According to r2SCAN+rVV10, the reaction GeH4(g) → GeH3* + H* (dissociative adsorption) at the two atoms of one dimer (bare As and bare As) on clean GaAs(001)-c(4×4)β (the dimer is the middle one of its block, 1.28 nm² cell) (remark: this method missed its lab check on barriers; other bonds change too) has a reverse barrier of 0.85 eV.
According to HSE06 on r2SCAN geometries, substitutional Cr on the Si site at the Si-core 90° Shockley partial in the basal plane of SiC (P6₃mc, #186) (4H polytype, Burgers vector 1/3⟨1-100⟩, line along ⟨11-20⟩, glide plane (0001), core structure: glide set, with the double-period reconstruction, one defect per 12.3 Å of line) (remark: the same calculation in r2SCAN missed its lab check in Si) has a defect–dislocation binding energy for q = 0, positive for attraction of 0.62 eV, a defect–dislocation binding energy for q = +1, positive for attraction of 2.08 eV and a defect–dislocation binding energy for q = -1, positive for attraction of 1.33 eV.
According to PBEsol ΔSCF on r2SCAN+rVV10 geometries, an O atom (in HO2; bonded to H and O, and to Zn of the surface; accepting an H bond from O, donating an H bond to O) of reacted H2O2 (split into HO2 (on Zn) and H (on O)) on hydroxylated w-ZnO(0001) with a bridging OH coverage of 5.6 nm⁻² (θ = 0.92 nm⁻²) (remark: not checked against measurements; the slab has an unscreened polarization field; other products may be lower) has an O 1s core-level shift (CLS) referenced to the O with H and O as bonded neighbors in isolated gas-phase H₂O₂ of -5.25 eV.
At the r2SCAN+rVV10 level, the band of the Hf-O stretch of OH bonded to Hf (mixed with the bend of OH bonded to Hf; the 2nd highest in wavenumber of 3 such; one mode per cell) at the reacting site before the step Hf-O-H* + InMe3 → Hf-O-InMe2* + CH4 (earlier: HfCl4 binds at O-H and loses Cl as HCl, then H2O replaces the grafted group's Cl with OH, releasing HCl (three times)) on Q³ α-cristobalite SiO₂(101) surface (4.9 SiOH nm⁻²) (1.6 nm² surface cell) shows a mean bond distance of the stretching bonds of 1.987 Å and a Cartesian interatomic force constant along the bond of 17.2 eV/Å².
According to DD-PBE0 on HSE06 geometries, Ti on Al's site next to Y on Al's site in wurtzite AlN (P63mc) (charge -1, spin 1, about Cs symmetry, nucleus: Ti with 5 N at 2.04 to 2.69 Å, part of the defect and with the most spin) (remark: not checked against measurements) has a ⁴⁷Ti QCC of 9.10 MHz.
At the RPBE//r2SCAN+rVV10 level, the reaction Ga(Me2amd)* + 2 F* → Ga vacancy + GaF2(Me2amd)(g) (Me2amd = N,N'-dimethylacetamidinate) at a top Ga atom (originally bonded to 5 F) on amorphous-state GaF₃ (1.39 nm² supercell) (remark: not checked against measurements; one site of one small amorphous model) shows an E_des of the etch product of 1.48 eV.
According to PBEsol ΔSCF on r2SCAN+rVV10 geometries, a surface Co atom (bonded to 9 Co, and to 2 C of the adsorbate; 0.1 Å above the adsorbate-free surface's top heavy atom) beside intact adsorbed C2H4 on adsorbate-free Co (0001) facet (θ = 1.19 nm⁻²) (remark: about the mean of a spin-split line) has a Co 2p3/2 CLS relative to the substrate component of 0.01 eV.
At the HSE06 hybrid DFT level, Tc on Ti's site in tetragonal SrTiO3 (I4/mcm) (charge +1, spin 1, about C1 symmetry, nucleus: O with 1 Tc at 1.94 Å, 1 Ti at 2.02 Å and 2 Sr at 2.69 to 2.74 Å, 1.94 Å from the atom with the most spin) (remark: some of the distortion may be the host's own) shows a ¹⁷O isotropic hyperfine coupling constant of -0.73 MHz, a uniaxial hyperfine constant b of the oxygen-17 nucleus (A∥ = a + 2b) of -5.75 MHz, a ¹⁷O quadrupolar coupling constant CQ of -2.42 MHz, a η of 0.78, a Voronoi spin population of the atom of 0.056 electrons and a spin-up minus spin-down p occupation in the atom's PAW sphere of 0.031 electrons.